Crystal & Space group & System & Functional & Magnetic moment of O [μB] \\
\hline
Co & Fm$\bar{3}$m, no. 225 & atomic O adsorbate on the (111)-oriented surface, O adsorbed in a threefold fcc hollow at the close-packed B step (triangular microfacet), coordinated to 2 edge and 1 terrace Co, one adsorbate every 7.3 Å along the step, unreconstructed stepped (332) with 11.3 Å wide terraces & r2SCAN+rVV10 on rescaled PBEsol geometries & 0.2 \\